We ran DFT (r2SCAN) on orthorhombic Ti3V2Mn3 (Immm, #71) and found that its largest atomic moment is 1.73 μB, its magnetisation is 0.00 T and its size of the spin polarisation at Fermi level is 0.00 %. We ran DFT (r2SCAN) on GaAl4Sb5 (I-4) (temperature: 300) and found that its lattice thermal conductivity in its best direction at 300 K by the Boltzmann equation in r2SCAN is 40.77 W/(m K), its mean lattice thermal conductivity with one isotope of each element at 300 K by the Boltzmann equation in r2SCAN is 41.15 W/(m K), its share of the heat-carrying phonons' scattering that is by four-phonon collisions at 300 K by the Boltzmann equation in r2SCAN is 14.3 %, its free path beyond which half of the heat is carried at 300 K by the Boltzmann equation in r2SCAN is 787.9 nm, its lattice thermal conductivity along a at 300 K by the Boltzmann equation in r2SCAN is 40.77 W/(m K) and its lattice thermal conductivity along b at 300 K by the Boltzmann equation in r2SCAN is 40.77 W/(m K). When hexagonal Y2CuGaGe2 (P-6m2, #187) is calculated with DFT (r2SCAN), the density is 6.31 g/cm³, the energy above competing phases is 54 meV/atom, the cohesive energy is 4.51 eV/atom and the states at Fermi level is 0.43 per eV per atom. We ran DD-r2SCANH with spin-orbit coupling on rhombohedral Bi6TeO12 (R-3, #148) and found that its excess of the least direct gap over the band gap by DD-r2SCANH is 0.28 eV. When monoclinic LaAuO2 (P21/m, #11) is calculated with DFT (r2SCAN), the density is 8.03 g/cm³ and the cohesive energy is 5.63 eV/atom. We ran r2SCAN+U on orthorhombic NaMgVO4 (Cmcm, #63) and found that its formation energy is -2.60 eV per atom. When SrDy3Mn4Si4 (P4mm) is calculated with r2SCAN+DMFT at 600 K with a fixed double counting, paramagnetic, with an assumed rate for phonons, the resistivity at 600 K by DMFT is 264 μΩ cm and the Seebeck coefficient at 600 K by DMFT is -5.5 μV/K. We ran r2SCAN+rVV10 on rhombohedral Li3Sc5Te8 (R-3m, #166) and found that its net magnetic moment is 0.00 μB per atom. When trigonal Sr2In2S5 (P-3m1, #164) is calculated with r2SCAN+rVV10, the bulk modulus is 43 GPa. We ran DFT (r2SCAN) on orthorhombic NiRh6Ga5 (Immm, #71) and found that its density is 10.64 g/cm³, its energy above competing phases is -9 meV/atom, its cohesive energy is 4.94 eV/atom and its states at Fermi level is 0.26 per eV per atom. When CrVO4-type VPO4 (Cmcm) is calculated with r2SCAN+U with the gap of HSE06, with independent particles, the film's extinction coefficient k at 193 nm is 0.29 and the film's refractive index n at 193 nm is 2.03. We ran DFT (r2SCAN) on a (1 0 0)-oriented tetragonal Sr3GeO5 surface (I4cm, #108) and found that its surface energy is 0.98 J/m². When tetragonal Sc2Mo (P4/nmm, #129) is calculated with DFT (r2SCAN) (remark: the magnetic order is undecided), the largest atomic moment is 0.40 μB, the magnetisation is 0.11 T, the size of the spin polarisation at Fermi level is 23 % and the lead of parallel spins over the best other order is 2 meV per magnetic atom. We ran DFT (r2SCAN) on a (1 1 1)-oriented triclinic Sc11Nb3O24 surface (P1, #1) and found that its surface energy is 0.93 J/m². We ran Boltzmann equation in the hybrid HSE06, with Ga's mass set to 114.8 on orthorhombic GaAl2P3 (Imm2, #44) (temperature: 300, grain: 20, mass of: Ga, mass: 114.8) and found that its mean lattice thermal conductivity in grains of 20 nm at 300 K by the Boltzmann equation in HSE06, with one element's mass changed is 5.16 W/(m K). When monoclinic LiSn4Se5 (C2/m, #12) (spin-orbit: if heavy) is calculated with Eliashberg theory (on r2SCAN's linear response, with PBEsol's spin-orbit correction), the superconducting temperature by isotropic Eliashberg theory in r2SCAN, with any correction for spin-orbit coupling is 5.4 K, the superconducting temperature by anisotropic Eliashberg theory in r2SCAN, with any correction for spin-orbit coupling is 5.6 K, the electron-phonon coupling λ is 0.95, the logarithmic mean energy of the phonons that couple is 8.8 meV, the Sommerfeld coefficient γ in r2SCAN, with any correction for spin-orbit coupling is 14.57 mJ/(mol K²) and the London penetration depth without defects in r2SCAN, with any correction for spin-orbit coupling is 103 nm. We ran r2SCAN, for the best-conducting or the mean polarisation on Mg5In2 (Ibam) (remark: above a zero of ε1 at 1.05 eV that is too damped to count) and found that its energy of the lowest plasmon for the best-conducting or the mean polarisation is 11.49 eV. We ran hybrid DFT (HSE06) on TlLaO3 (P21/m) and found that its calculated least direct gap is 2.93 eV, its density is 7.13 g/cm³ and its energy above competing phases is 57 meV/atom. When rhombohedral YCr(BO3)2 (R-3, #148) is calculated with Boltzmann equation in r2SCAN+U, the share of the lattice thermal conductivity that is tunnelling between modes at 300 K by the Boltzmann equation in r2SCAN+U is 2.51 % and the mean width of the phonons, as a share of their frequency, at 300 K by the Boltzmann equation in r2SCAN+U is 1.16 %. We ran DFT (r2SCAN) on triclinic Co(C6H6O2N4S)2(NO3)2 (P-1, #2) and found that its bulk modulus is 12 GPa. We ran r2SCAN+rVV10 on CaSn2Sb2 (R-3m) and found that its plasma frequency along a is 1.23 eV, its plasma frequency along b is 1.23 eV, its plasma frequency along c is 0.83 eV and its highest plasma frequency of any direction is 1.23 eV. In experiments on Na2O (Fm-3m), the static permittivity is 15 (at 450 MHz). When antifluorite sodium oxide is calculated with r2SCAN0, the static dielectric constant is 6.0. When orthorhombic LaRhIn2 (Cmcm, #63) is calculated with r2SCAN+rVV10, the net magnetic moment is 0.00 μB per atom. When MnCoGa (I4mm) is calculated with r2SCAN+DMFT at 600 K with a fixed double counting, the resistivity's change with a tenth of the assumed scattering rate is 8 %, the paramagnet's power factor at 600 K by DMFT is 1.5 μW/(cm K²) and the paramagnet's electronic thermal conductivity at 600 K by DMFT is 8.1 W/(m K). We ran r2SCAN, from the Fermi surface on Sc4PtTe (Pnma) and found that its mean plasma frequency is 2.18 eV. We ran hybrid DFT (HSE06) on CuAu-I In0.5Al0.5As and found that its volume is 25.5 Å³ per atom. We ran Ziman's formula (on r2SCAN's electron-phonon coupling, with PBEsol's spin-orbit correction) on BaInSn (P63/mmc) and found that its rise of the phonon-limited resistivity with temperature at 300 K in r2SCAN, with any correction for spin-orbit coupling is 0.340 % per K. When trigonal BaCu2GeS4 (P3121, #152) is calculated with hybrid DFT (HSE06), the lattice thermal conductivity in its best direction at 300 K by the Boltzmann equation in HSE06 is 1.59 W/(m K). Measurements on AlSb (F-43m) find a thermal conductivity of 0.59 W/(cm K) (298 K). When AlSb (F-43m) is calculated with Boltzmann equation in r2SCAN+rVV10, the share of the lattice thermal conductivity that is tunnelling between modes at 300 K by the Boltzmann equation in r2SCAN is 0.56 %, the ratio of the best direction's lattice thermal conductivity to the worst's at 300 K by the Boltzmann equation in r2SCAN is 1.00, the lattice thermal conductivity in its worst direction at 300 K by the Boltzmann equation in r2SCAN is 56.30 W/(m K), the mean width of the phonons, as a share of their frequency, at 300 K by the Boltzmann equation in r2SCAN is 0.18 % and the mean lattice thermal conductivity in r2SCAN with dispersion forces at 300 K is 56.3 W/(m K). We ran r2SCAN+rVV10 on tetragonal ordered Cd0.5Zn0.5SiAs2 (I-4, #82) and found that its density is 4.93 g/cm³, its energy above competing phases is 11 meV/atom and its cohesive energy is 3.33 eV/atom. We ran HSE06 with independent particles on monoclinic (C5H6N5)2Cl2·H2O (P2/c, #13) (wavelength: 589) and found that its absorption coefficient at 589 nm on HSE06's bands is 0 per μm, its electronic permittivity by independent particles on HSE06's bands is 3.02 and its Abbe number on HSE06's bands is 22.7. When orthorhombic PaSc2Fe (Cmcm, #63) is calculated with DFT (r2SCAN), the bulk modulus is 73 GPa.